Calculated properties

Cs2KAsCl6 (Fm-3m) / r²SCAN+rVV10 / E_form: -1.78 eV atom⁻¹
BiSrLiSe3 (Imm2) / HSE06 / calculated energy gap: 1.31 eV
Mg4SbBr5 (C2/m) / r²SCAN+rVV10 with independent particles and HSE06's gap, where absorption reaches 1 per μm (remark: by direct transitions alone, 0.39 eV above the indirect gap) / photon energy at which the absorption coefficient reaches 1 μm⁻¹: 1.35 eV
ZnCdTe2 (P-4m2), temperature: 300, bands: hse06, carriers: electrons, doping: 19 / AMSET (r²SCAN's bands fitted to HSE06's, with spin-orbit coupling) / n-type carrier mobility at 300 K computed with AMSET: 596 cm² V⁻¹ s⁻¹ / electron mobility μ_e at 300 K along the second-highest-mobility axis (AMSET): 608 cm² V⁻¹ s⁻¹ / relative contribution of polar optical phonons to electron scattering in the pure crystal at 300 K: 97 % / Fröhlich scattering rate for electrons in the pristine material at 300 K: 24.9 per ps / μ_n from AMSET at 300 K and 10¹⁹ electrons/cm³: 544 cm² V⁻¹ s⁻¹ / n-type electrical conductivity from AMSET at a carrier density of 10¹⁹ cm⁻³ and T = 300 K: 872 S/cm
Pt3Ac (Pm-3m) / PBEsol / density ρ: 17.59 g/cc / density of states at the Fermi level: 0.62 per eV per atom
Rh6Ba5Sb6 (Im-3m) / a learned potential, Reuss's bound at 300 K, on a structure that the potential relaxed and DFT didn't / K_R (300 K, MLIP): 74.5 GPa
RuYB2 (Pnma) / r²SCAN+rVV10 / current spin polarization (I_maj − I_min)/(I_maj + I_min): 0.0 % / RMS Fermi velocity v_F,rms: 1.83 10⁵ m/s / minimum plasma frequency over all directions: 2.07 eV / ρ_0λ: 21.6 10⁻¹⁶ Ω m² / resistivity–mean free path product along the most favorable axis: 19.6 10⁻¹⁶ Ω m² / (ρλ)_max (worst axis): 24.5 10⁻¹⁶ Ω m²
half-Heusler MgLiP / at 0 K, r²SCAN / largest linear electro-optic coefficient at constant strain: 1.43 pm/V / maximum clamped electro-optic figure of merit n³r: 22.0 pm/V / constant-strain n³r normalised by the permittivity along the field for the most favourable direction: 2.05 pm/V
LiRbS (P4/nmm) / HSE06 / magnetic moment: 0.00 μ_B/atom
Sn2Mg2ScLi (P-4m2) / HSE06 / calculated direct gap E_g^dir: 1.69 eV
SnKBr3 (Cmcm) / r²SCAN+rVV10 with independent particles and HSE06's gap, at 589 nm / optical birefringence at λ = 589 nm (provided ħω is below the direct bandgap): 0.168 / n at 589 nm (for ħω < direct E_g): 2.26
V2AlGaO8 (Cm) / r2SCAN / low-frequency dielectric constant: 26.6
Ga2Cu2Ca (I4/mmm) / r2SCAN / magnetic moment: 0.00 μ_B/atom
InTeCl (Pnnm) / r²SCAN+rVV10 / E_form: -0.88 eV atom⁻¹
SnTiO3 (P-31m) / r²SCAN+rVV10 / hole effective mass in the heaviest direction: 1.29 mₑ / splitting between the top two valence bands at the VBM: 1.74 eV / minimum CB to CB+1 separation ΔE_min around the CBM: 0.01 eV / closest approach in energy of the top valence band to the next lower band around the VBM: 1.49 eV / average in-plane m_h*: 1.29 mₑ
ZrK2Se3 (C2/m) / r²SCAN with independent particles and HSE06's gap, where absorption reaches 1 per μm / photon energy at which the absorption coefficient reaches 1 μm⁻¹: 2.34 eV
Cu4ZrLi (F-43m) / r²SCAN, from the optical spectrum / plasma frequency ω_p of the free electrons: 4.05 eV
RhLaP (I4_1md), element: Rh / r2SCAN / average Rh 3d5/2 screening shift: 0.32 eV
TiSe3 (P2_1/m) / r²SCAN+rVV10 / calculated direct gap E_g^dir: 0.24 eV
Zr4N5 (C2/m) / r²SCAN+rVV10 / magnetic moment: 0.00 μ_B/atom
Sn2TeCl2 (C2/m) / r²SCAN+rVV10 / density ρ: 4.83 g/cc / cohesive energy: 3.19 eV atom⁻¹
Rh2LaSi2 (I4/mmm) / phonons alone in PBEsol, at 300 K / 300 K mean free path of conduction electrons: 6.7 nm
LiBeSi (P4/nmm) / PBEsol / magnetic moment: 0.00 μ_B/atom
KSnSeCl (Pmn21) / r²SCAN+rVV10 / density ρ: 3.90 g/cc / cohesive energy: 3.44 eV atom⁻¹
AgBiP2Se6 (R3) / r²SCAN with spin-orbit coupling / r2SCAN spin splitting at the valence band maximum: 92 meV / CB-edge spin splitting Δ_c from r2SCAN: 383 meV / r2SCAN VBM valley splitting: 92 meV
SrGa2I4 (I4/mmm) / r²SCAN+rVV10 / pressure derivative of the average refractive index (dn/dP): 113.70 10⁻³ per GPa / maximum stress-optic coefficient: 148.4 per TPa / maximum acousto-optic figure of merit M_2 for longitudinal waves: 606.3 10⁻¹⁵ s³/kg / highest value of the Brillouin figure n⁷p²/(ρv): 7552.4 10⁻⁹ m² s/kg
Zn3Au2PdCa3 (P-62m) / PET-OMAD, Reuss's bound at 300 K (on a structure that the potential relaxed and DFT didn't) / K_R (300 K, MLIP): 56 GPa
CdHg2Pd5Mg2 (P4/mmm) / PBEsol, quasi-harmonic to first order / PBEsol coefficient of linear thermal expansion (CLTE) at 300 K, averaged over the three axes: 15.2 10⁻⁶/K / average α_L (PBEsol, 300–1000 K): 15.8 10⁻⁶/K / Grüneisen γ (PBEsol, 300 K): 2.31 / isochoric thermal pressure coefficient at 300 K calculated with the PBEsol functional: 5.64 MPa/K
PdMnAs (P-62m) / r2SCAN / noncollinear (NCL) energy gain ΔE vs. the lowest collinear (CL) state: 0.0 meV per magnetic atom / frozen-geometry noncollinear (NCL) energy gain: 0.0 meV per magnetic atom / noncoplanar stabilization energy relative to the most stable coplanar or collinear spin configuration: 0.0 meV per magnetic atom / stabilisation energy of the lowest-energy order found (collinear or non-collinear) with respect to the candidate's own magnetic order: 0.0 meV per magnetic atom / net magnetic moment per magnetic atom with unconstrained spin directions: 4.07 μB / μ₀M (noncollinearity allowed): 0.98 T
Be2ZrF8 (I-4) / HSE06 / calculated direct gap E_g^dir: 8.12 eV
chalcopyrite SnZnAs2, temperature: 300 / PET-MAD, anharmonic (SCPH), static frequency at 300 K, on a structure that the potential relaxed and DFT didn't / static-limit frequency of the softest q = 0 optical phonon at 300 K from SCPH with a machine-learned force field: 70 cm⁻¹
orthorhombic CaCl2 (Pnnm) / r2SCAN / pressure derivative of the average refractive index (dn/dP): 19.32 10⁻³ per GPa / maximum stress-optic coefficient: 15.8 per TPa / maximum acousto-optic figure of merit M_2 for longitudinal waves: 12.36 10⁻¹⁵ s³/kg